Simulation summary

formula & system & functional & remark & result \\
\hline
amorphous SiO2 with 4.1×10¹⁴ OH/cm² & reaction C11H19O2* + H2O → Hthd + OH* at a full inhibitor layer of 2,2,6,6-tetramethyl-3,5-heptanedione (enol) (bound by Hthd + OH* → C11H19O2* + H2O; 1.4 per nm²), 10 Pa gas pressure, 1.45 nm² cell & transition-state theory on ωB97M-V//r2SCAN+rVV10 & r2SCAN+rVV10 missed its lab check on layers' densities and losses; one patch of a glass that a learned potential made; the loss may only thin the layer; the reference surface relaxed to a lower form; the slab has a lower form & log10 of the net rate per site in s⁻¹ at 150 °C, ignoring competing reactions -10.5; log10 of the net rate per site in s⁻¹ at 250 °C, ignoring competing reactions -8.4; log10 of the net rate per site in s⁻¹ at 350 °C, ignoring competing reactions -7.0; log10 of the net rate per site in s⁻¹ at 450 °C, ignoring competing reactions -6.0 \\
bare ruthenium(0001) & reaction Ru(tmm)(CO)3 → Ru(tmm)(CO)2* + CO* (Ru(tmm)(CO)3 = tricarbonyl(trimethylenemethane)ruthenium) at a full inhibitor layer of methanesulfonic acid (bound by MeSO3H → CH3SO3* + ½ H2; 5.7 per nm²), less one molecule per cell,, 10 Pa gas pressure, 1.57 nm² cell & transition-state theory on rev-vdW-DF2//r2SCAN+rVV10 & not checked against measurements; a structure isn't fully relaxed; a surface atom is drawn up, over an unknown barrier; from a constrained structure, not a true saddle; the final products' energy is unknown; the inhibitors move aside, over an unknown barrier; with estimated vibrations & log10 of the net rate per site in s⁻¹ at 150 °C, ignoring competing reactions -43.2; log10 of the net rate per site in s⁻¹ at 250 °C, ignoring competing reactions -35.2; log10 of the net rate per site in s⁻¹ at 350 °C, ignoring competing reactions -29.7 \\
clean TiN(100) surface & reaction [C4H10O3P]* + Ru(PhEt)(Et-chd) → [C4H10O3P]Ru(PhEt)* + Et-chd (Ru(PhEt)(Et-chd) = (1-ethyl-1,4-cyclohexadiene)(ethylbenzene)ruthenium) at a full inhibitor layer of butylphosphonic acid (bound by BuPO3H2 → PC4H10O3* + ½ H2; 5.6 per nm²), less one molecule per cell,, 10 Pa gas pressure, 1.78 nm² cell & transition-state theory on rev-vdW-DF2//r2SCAN+rVV10 & not checked against measurements; from a constrained structure, not a true saddle; its electronic state is in doubt; the final products' energy is unknown; with estimated vibrations & log10 of the net rate per site in s⁻¹ at 150 °C, ignoring competing reactions -68.0; log10 of the net rate per site in s⁻¹ at 250 °C, ignoring competing reactions -55.3; log10 of the net rate per site in s⁻¹ at 350 °C, ignoring competing reactions -46.6 \\
a-Si3N4 with 4.3 NH2/nm² and 4.3 NH/nm² & reaction NH2* + BuNH2 → C4H10N* + NH3 (BuNH2 = butylamine), 10 Pa gas pressure, 1.16 nm² cell & transition-state theory on optB88-vdW//r2SCAN+rVV10 & r2SCAN+rVV10 missed its lab check on sticking probabilities; a higher saddle may lie on the way; its edge-sharing tetrahedra may be unusually reactive; one patch of a glass that a learned potential made; the slab has a lower form; with estimated vibrations & log10 of the net rate per site in s⁻¹ at 150 °C, ignoring competing reactions -11.1; log10 of the net rate per site in s⁻¹ at 250 °C, ignoring competing reactions -9.2; log10 of the net rate per site in s⁻¹ at 350 °C, ignoring competing reactions -7.9; log10 of the net rate per site in s⁻¹ at 450 °C, ignoring competing reactions -6.9 \\